Relaxed structures from a DFT study of interstitial O near the interface of amorphous Al2O3 on amorphous InGa3Zn2O8

They can include metastable forms and reference structures, such as a clean host or a free molecule. Learned potentials proposed many of the starting structures, and made any amorphous part.

A periodic cell (Al104Ga60In20O317Zn40, charge -1, net moment 1 μB), relaxed in HSE06:
541
Lattice="11 11 0 -11 11 0 0 0 25.3497" pbc="T T T"
Ga -2.636 3.946 0.217
O -3.136 9.356 0.215
O 7.867 9.356 0.23
Ga -2.63 14.931 0.208
O 0.274 9.905 0.261
O 0.285 20.9 0.298
In 2.517 3.892 0.402
In 2.528 14.9 0.383
O -5.392 7.188 0.705
O 5.625 7.188 0.719
Zn -3.465 11.298 0.685
Zn 7.538 11.299 0.694
Zn -7.402 11.672 0.677
Zn 3.577 11.704 0.663
Ga -1.419 9.087 0.918
Ga -5.464 16.234 0.919
Ga 5.539 16.238 0.947
Ga -1.418 20.079 0.939
Ga 3.424 7.332 0.963
Ga 3.442 18.326 0.988
O -2.063 5.504 1.132
O 3.681 5.467 1.105
O -2.057 16.491 1.122
O 3.683 16.46 1.114
In -0.033 6.199 1.207
O 1.505 7.724 1.154
O -5.215 14.176 1.188
O 5.78 14.183 1.195
In -0.03 17.189 1.247
O 1.513 18.711 1.193
O -2.035 2.871 1.599
O -2.007 13.851 1.575
Zn -0.057 13.887 1.646
Zn -0.088 2.884 1.665
O 3.277 10.152 1.742
O 0.338 11.995 1.715
O -8.026 13.299 1.669
O 2.956 13.321 1.672
O 0.339 1.001 1.75
O -7.737 10.153 1.798
Zn -9.569 9.675 1.92
Zn 1.439 9.707 1.869
O -2.026 10.541 2.131
O 8.986 10.538 2.144
O -4.729 11.331 2.171
O 6.288 11.35 2.186
O 0.739 4.5 2.303
O -1.126 7.804 2.324
O -1.125 18.794 2.348
O 0.722 15.492 2.362
Ga -4.961 13.074 2.595
Ga 6.048 13.092 2.609
O 3.933 7.844 2.714
O -5.016 5.519 2.78
Zn -2.698 6.423 2.763
O -7.076 7.818 2.751
O -5.009 16.503 2.753
Zn -2.705 17.398 2.752
O -3.761 8.006 3.101
O 7.25 8.004 3.084
Ga -0.713 11.389 3.113
Ga 10.289 11.38 3.147
Ga 5.613 7.286 3.247
Zn -2.339 3.675 3.283
Ga -5.396 7.295 3.322
Zn -2.306 14.632 3.269
Ga 3.857 9.907 3.447
Ga -8.194 12.99 3.446
Ga -7.178 9.907 3.509
In -3.725 10.01 3.472
In 7.296 10.009 3.474
Ga 2.827 13.034 3.456
O 0.382 9.855 3.579
O 0.364 20.836 3.63
O 0.99 6.771 3.841
O -6.352 13.496 3.843
Ga -0.269 8.095 3.947
O -3.715 13.399 3.915
O 7.275 13.432 3.944
O 4.657 13.54 3.855
Zn -6.214 15.534 3.857
Zn 4.778 15.576 3.904
O 0.936 17.744 3.932
Ga 1.278 4.864 4.024
Ga -0.314 19.082 3.997
O 2.868 11.374 4.139
Ga 1.261 15.829 4.091
O -8.196 11.358 4.205
O -0.995 1.847 4.271
O -2.319 5.248 4.296
Zn 2.843 7.158 4.271
O -0.992 12.833 4.266
O -2.312 16.214 4.268
Zn 2.803 18.14 4.284
O -5.592 9.764 4.402
O 5.424 9.799 4.386
O 1.757 2.995 4.515
O 3.13 5.221 4.608
O 1.765 13.962 4.585
O 3.105 16.216 4.651
O -2.362 10.649 4.939
O 8.633 10.678 4.948
O -8.051 8.911 5.035
O 2.972 8.936 5.004
O -5.872 7.219 5.146
O 5.132 7.243 5.082
Zn 1.602 10.342 5.112
Zn -9.439 10.282 5.205
Ga -2.688 12.489 5.201
Ga 8.321 12.522 5.223
Ga -5.518 13.41 5.55
O -0.906 8.042 5.641
Ga 5.495 13.452 5.559
O -5.099 15.222 5.566
O 5.909 15.259 5.608
O -0.987 19.038 5.682
Zn -0.285 2.972 5.802
O 0.539 4.764 5.752
O 0.542 15.704 5.835
Ga 4.633 8.868 5.942
Zn -0.305 13.924 5.87
Ga -6.398 8.835 5.992
O -4.346 12.125 6.118
O 6.666 12.172 6.143
In -3.181 4.982 6.211
In -3.21 15.95 6.164
Zn 4.832 5.864 6.324
In 2.481 3.87 6.428
Zn 4.811 16.851 6.409
O -2.226 2.893 6.473
O -2.242 13.831 6.466
In 2.446 14.852 6.531
Zn -0.216 6.353 6.597
Zn -0.249 17.334 6.613
In -1.869 9.562 6.707
In 9.152 9.61 6.74
O 0.648 10.301 6.732
O -6.945 13.412 6.719
O 4.069 13.44 6.749
O 0.546 21.26 6.811
O -6.452 10.415 7.009
O 4.589 10.446 6.999
O -3.876 9.148 7.232
O 1.01 2.587 7.329
O 7.144 9.166 7.263
Ga -4.685 10.782 7.4
Ga 6.363 10.813 7.399
O -1.818 16.665 7.396
O -1.795 5.757 7.453
O 0.958 13.481 7.454
O 3.668 5.072 7.648
O -4.672 5.998 7.628
O 1.341 7.066 7.56
O -4.691 17.001 7.574
O 1.222 18.103 7.601
O 4.258 8.05 7.73
O 3.609 16.109 7.724
O -6.766 8.033 7.793
Ga 0.898 8.773 7.83
Zn 1.542 11.635 7.773
Zn -9.506 11.683 7.772
O 8.906 11.311 8.017
Ga 0.755 19.774 8.005
O -2.124 11.256 8.067
Ga -6.572 12.871 8.435
In -2.967 13.2 8.446
O -0.855 8.906 8.511
Ga 4.49 12.896 8.451
In 8.095 13.221 8.477
Zn 2.965 6.687 8.644
Ga -7.136 9.791 8.723
Ga 3.915 9.765 8.662
O -4.873 12.146 8.697
O 6.168 12.142 8.732
Zn 2.875 17.743 8.665
In -4.793 7.794 8.78
In 6.202 7.768 8.756
O -0.989 20 8.81
O -7.849 11.68 8.89
O 3.183 11.722 8.893
Ga -5.588 15.795 8.851
Ga 5.485 15.814 8.935
O -3.85 3.98 9.035
O -8.931 9.435 9.017
O 2.106 9.482 8.971
O -3.915 14.961 8.965
Ga 0.392 2.907 9.09
Zn -2.2 5.189 9.235
Ga 0.354 13.747 9.229
Zn -2.253 16.156 9.181
O 0.347 1.079 9.389
O -1.335 3.309 9.5
O -1.379 14.192 9.504
O 5.529 9.646 9.634
O -5.456 9.678 9.597
O -6.539 14.272 9.617
O 4.51 14.291 9.635
Ga 9.818 10.96 9.694
O 0.283 11.87 9.702
O 1.648 4.048 9.799
Ga -1.378 10.926 9.766
O 1.639 14.929 9.827
O 4.794 6.251 9.87
O -3.146 7.233 9.941
Ga -1.453 7.923 9.95
O -3.245 17.962 9.896
O -6.027 6.271 9.964
O -0.788 17.197 10.167
Ga -1.612 18.819 10.182
O -0.795 6.284 10.334
Zn -9.253 10.928 10.429
Zn 1.957 11.048 10.37
O 8.352 11.961 10.52
Zn -4.69 11.223 10.563
Zn 6.403 11.187 10.577
O -2.766 11.97 10.559
O 2.315 17.886 10.669
Ga 3.065 3.327 10.801
O 2.316 6.937 10.793
Ga 3.11 14.335 10.819
O -1.196 9.487 11.015
In 0.812 16.44 11.108
O -0.053 21.29 11.061
In 0.829 5.447 11.211
O -7.859 9.823 11.305
O 2.998 9.836 11.404
O -8.567 12.754 11.53
In -1.82 2.605 11.629
O 2.466 12.764 11.556
In -1.876 13.567 11.645
Ga 4.176 6.418 11.653
Zn -3.479 17.126 11.702
Ga 4.434 17.359 11.732
Zn -3.176 6.314 11.762
O -2.014 19.607 11.767
O -0.052 14.554 11.939
Ga 2.354 19.324 11.89
O 0.01 3.585 11.973
O 3.474 4.654 12.037
Ga 2.203 8.368 12.049
O 3.592 15.645 12.031
O -2.771 4.456 12.149
O -5.653 12.005 12.056
O 5.387 11.997 12.058
O -2.909 15.353 12.137
O 5.879 7.002 12.256
O -4.92 6.931 12.397
Zn -7.337 11.207 12.498
Zn 3.709 11.204 12.554
Ga -0.677 20.536 12.599
Ga 1.109 1.579 12.84
O -0.697 12.114 12.849
Ga 1.088 12.565 12.841
O -0.69 1.234 12.916
Ga -1.167 9.123 12.875
O -7.434 7.45 13.013
O -2.515 7.865 12.962
O 0.837 19.385 12.996
O 3.435 7.474 13.106
O 0.604 8.345 13.053
O 0.689 16.65 13.208
O 0.612 5.663 13.321
Ga -4.832 12.796 13.444
Ga 6.198 12.88 13.409
Ga 6.573 8.147 13.541
Ga -4.274 8.254 13.55
O -9.035 11.076 13.537
O 1.993 11.102 13.553
O 8.026 13.123 13.615
Al 0.053 15.085 13.633
O -2.806 18.065 13.553
Al 0.061 4.056 13.698
O -2.981 13.091 13.664
O -5.074 14.594 13.684
O 6 14.682 13.69
Al -3.155 4.082 13.836
Zn 4.089 4.153 13.774
O 6.569 9.933 13.786
O -4.423 10.047 13.829
Al -3.241 15.004 13.845
Zn 4.123 15.161 13.781
O 1.311 2.883 14.092
O 1.283 13.898 14.062
Al 0.8 18.065 14.192
Al 0.679 7.062 14.329
O 9.766 10.072 14.282
O -1.294 10.047 14.458
O -1.458 15.127 14.543
O -1.445 4.014 14.605
Ga -1.56 11.964 14.605
Ga 9.449 11.991 14.602
O -3.478 5.604 14.797
Al -7.223 7.49 14.844
Al 3.692 7.49 14.924
O -3.648 16.436 14.88
O 4.147 5.681 15.067
O -5.216 7.61 15.102
O 5.732 7.566 15.138
O -7.642 9.284 15.12
O 3.383 9.321 15.127
O 5.533 12.331 15.103
O 4.239 16.696 15.053
Al -8.999 10.463 15.176
Al 2.032 10.495 15.184
O -5.483 12.342 15.164
O -0.613 18.292 15.162
O 2.041 6.784 15.349
Al 6.5 10.801 15.29
O 2.126 17.768 15.259
O -0.694 7.303 15.368
Al -4.507 10.84 15.373
Al -2.204 17.481 15.427
O 3.284 3.413 15.543
O 3.319 14.427 15.501
Al -5.09 5.776 15.633
Al -5.214 16.774 15.736
Al -1.028 19.97 15.677
Al -2.251 6.516 15.786
Al 1.449 13.541 15.842
O -0.438 1.907 15.921
Al 1.475 2.512 15.867
Al 2.53 5.109 15.917
O 8.095 11.346 15.888
O -2.912 11.384 15.947
O -0.454 12.966 15.864
Al 2.582 16.127 15.899
Al -1.051 9.022 15.975
O 0.693 9.675 16.049
O -2.651 19.202 16.047
O 0.846 4.273 16.142
O -2.74 8.246 16.113
O -8.712 11.948 16.063
O 2.294 11.992 16.06
O 0.88 15.303 16.126
O 0.629 20.661 16.059
Al -6.208 13.69 16.203
Al 4.825 13.687 16.158
Al -1.101 3.581 16.406
Al -1.119 14.656 16.369
O 5.791 9.776 16.514
O 5.873 15.107 16.485
O -5.261 9.805 16.551
O -5.204 15.12 16.577
Al 6.698 8.207 16.728
Al -4.419 8.214 16.757
Al -6.93 9.363 16.757
Al 4.117 9.365 16.76
O -1.955 16.27 16.828
O -1.958 5.174 16.943
O -2.835 13.923 16.902
O -2.826 2.851 16.952
O 4.03 7.648 16.997
O -6.87 7.65 17.029
O -4.241 6.371 17.171
O -4.312 17.393 17.217
Al -3.594 15.489 17.303
Al -3.608 4.388 17.37
Al 8.067 12.188 17.467
Al -2.952 12.275 17.48
O 2.946 10.22 17.639
O 2.715 16.316 17.638
O 2.681 5.304 17.654
O -8.104 10.183 17.652
O -6.644 12.91 17.682
O 4.394 12.942 17.656
O 1.615 2.533 17.826
Al 1.192 9.642 17.777
O 1.614 13.556 17.817
Al 1.124 20.605 17.814
Al -8.272 12.005 17.947
Al 2.754 12.048 17.922
O -0.753 9.14 18.096
O -0.618 3.47 18.245
Al 2.902 6.981 18.164
O -0.631 14.5 18.206
Al 1.249 15.373 18.24
Al 2.958 17.987 18.167
O 1.496 18.941 18.234
Al 1.237 4.339 18.265
O 1.458 7.982 18.254
O -4.374 11.646 18.33
O 6.629 11.613 18.323
O -0.661 20.117 18.318
O -4.1 8.531 18.481
O 6.968 8.554 18.457
O 9.444 11.812 18.506
O -1.555 11.863 18.49
Al 0.005 1.809 18.575
O 0.196 5.749 18.593
O -10.028 11.217 18.627
O 0.964 11.22 18.597
Al 0.005 12.846 18.561
O 0.198 16.751 18.608
Al -3.672 6.835 18.934
Al -3.652 17.842 18.932
Al -1.45 5.066 18.963
Al -0.181 7.449 18.961
Al -1.447 16.078 18.983
Al -0.165 18.452 19
O -3.41 4.779 19.086
O -1.93 6.874 19.08
O -3.385 15.786 19.053
O -1.921 17.863 19.146
Al -5.792 12.553 19.22
Al 5.23 12.552 19.204
Al -1.453 10.287 19.332
Al -4.54 10.081 19.384
Al 6.481 10.066 19.38
Al 9.553 10.266 19.413
O 4.824 9.357 19.636
O -6.196 9.371 19.656
O -7.523 11.919 19.698
O 3.493 11.939 19.664
O 3.543 6.821 19.78
O 3.567 17.818 19.795
O 1.959 15.272 20.043
O 1.945 4.262 20.052
O -4.945 6.441 20.103
O 6.052 6.448 20.086
O -4.962 13.925 20.127
O 6.056 13.908 20.128
O -2.946 10.088 20.208
O 0.546 1.903 20.291
O 8.04 10.086 20.254
O 0.555 12.906 20.272
Al -9.941 11.161 20.515
Al 1.072 11.158 20.477
Al -4.765 15.708 20.498
Al 6.232 15.698 20.523
Al -6 7.843 20.637
Al 4.995 7.835 20.63
O -8.843 9.736 20.613
O 2.194 9.751 20.587
O -5.176 11.477 20.624
O 5.805 11.465 20.618
O -1.143 4.72 20.687
O 0.261 7.508 20.679
Al -7.167 10.447 20.691
Al 3.875 10.473 20.666
O -1.124 15.694 20.703
O 0.282 18.483 20.719
Al 3.014 5.495 20.794
O -0.477 10.336 20.767
Al 3.028 16.495 20.803
O -0.502 21.386 20.855
Al 1.396 3.057 21.236
Al 1.408 14.061 21.219
O 4.446 4.614 21.381
O 4.455 15.594 21.378
Al 0.129 5.834 21.529
Al 1.816 8.152 21.521
Al -4.347 12.837 21.469
Al 6.663 12.815 21.476
O -4.658 8.602 21.603
O 6.328 8.585 21.622
Al 0.153 16.814 21.554
Al 1.811 19.146 21.554
O 1.886 6.26 21.911
O -7.317 8.238 21.888
O 3.68 8.213 21.877
Al -3.3 9.584 21.873
Al 7.692 9.562 21.907
O 1.919 17.254 21.941
O -3.734 4.875 22.035
O 8.335 13.346 21.981
O -2.673 13.35 21.967
O -3.735 15.885 22.019
Al -2.046 4.218 22.149
Al -2.06 15.206 22.142
O 2.775 13.442 22.231
O -9.892 11.402 22.312
O 1.095 11.391 22.273
O -8.233 13.466 22.257
O 0.497 3.996 22.391
O 0.546 15.005 22.398
O -6.997 10.945 22.483
O 4.005 10.933 22.476
Al -0.289 10.178 22.58
Al 4.219 14.379 22.642
Al -0.286 21.187 22.634
O -1.817 9.063 22.707
Al -6.784 14.404 22.652
O -1.82 20.056 22.744
O -1.129 6.041 22.773
O -3.801 11.098 22.849
O 5.707 13.446 22.839
O -5.297 13.462 22.839
O -1.104 17.026 22.802
O 7.191 11.099 22.854
O 0.899 8.828 23.025
Al 2.567 11.824 23.026
Al -8.421 11.843 23.055
O 0.898 19.826 23.063
Al -4.356 5.775 23.435
O -5.922 6.408 23.419
O 5.084 6.407 23.445
Al -4.348 16.777 23.429
Al -1.678 7.483 23.537
Al -6.712 7.927 23.483
Al 4.3 7.932 23.47
Al -5.532 10.811 23.506
Al 5.462 10.816 23.518
Al -2.481 12.362 23.453
Al 8.522 12.358 23.465
Al -1.661 18.472 23.558
O -1.679 3.777 23.943
O -0.976 11.483 23.861
O 10.023 11.481 23.902
O -1.677 14.758 23.925
O -3.347 7.115 24.024
O -3.339 18.111 24.029
Al 0.087 3.975 24.062
O -5.54 9.155 24.141
O 5.466 9.157 24.146
Al 0.086 14.991 24.056
O -6.893 14.489 24.414
O 4.107 14.482 24.402
O -8.035 8.035 24.649
O 2.966 8.041 24.622
O -8.841 11.568 24.709
O 2.149 11.568 24.681
O -4.311 4.592 24.825
Al 1.127 8.403 24.764
Al -5.239 13.589 24.756
Al 5.765 13.592 24.761
O -4.304 15.585 24.814
Al 1.13 19.397 24.799
O -5.83 11.861 24.891
O 5.166 11.868 24.899
O -3.423 12.905 24.857
O 7.578 12.907 24.865
O 0.973 5.161 24.994
O -0.665 7.717 24.978
Al -4.351 8.193 25.048
O 0.964 16.16 25.022
O -0.659 18.712 25.009
O 0.561 2.605 25.075
Al 6.657 8.191 25.053
O 0.565 13.61 25.054
Al 0.449 0.759 25.237
Al 0.436 11.764 25.2
